Computed values

Mg substituting for one Co atom at a depth of 0.1 Å in Co/Si-terminated CoSi(100), Mg shifts off the site during geometry optimization by RPBE on rescaled rev-vdW-DF2 geometries (remark: the same calculation in rev-vdW-DF2 missed its lab check on pure metals; the clean slab may be magnetic) → Mg-for-Co substitutional energy E_subst (reference states: pure solid Mg, pure ferromagnetic solid Co) 0.39 eV
single hafnium solute atom on a substitutional site 2.5 Å below the (110) surface of copper by RPBE on rescaled rev-vdW-DF2 geometries (remark: the same calculation in rev-vdW-DF2 missed its lab check on pure metals) → substitution energy of Hf for Cu relative to bulk Hf and bulk Cu 0.00 eV, E_seg (vs. equivalent site 3.7 Å deep, negative when this site is preferred) -0.32 eV
F in place of one Ni atom 4.2 Å below the Al/Ni-terminated NiAl(110) surface by rev-vdW-DF2 (remark: this method missed its lab check on pure metals) → substitutional defect formation energy E_f (F source: gaseous HF − ½ H2, Ni sink: ferromagnetic solid Ni) 1.62 eV
Ag substituting for one Ti atom at a depth of 4.7 Å in Si-terminated C54 TiSi2(111), lattice parameters a < b < c by BEEF-vdW on rescaled rev-vdW-DF2 geometries (remark: the same calculation in rev-vdW-DF2 missed its lab check on pure metals; the clean surface is partly reconstructed) → substitution energy of Ag for Ti relative to bulk Ag and bulk Ti 3.62 eV